r²SCAN predicts that LuMo5 (space group P4/mmm) (+1% uniaxial strain along [100]) (remark: without LO-TO splitting) has a top zone-centre optical mode of 263 cm^-1. PBEsol gives CaNiAu (space group Imma) (remark: without LO-TO splitting) a top zone-centre optical mode of 231 cm^-1.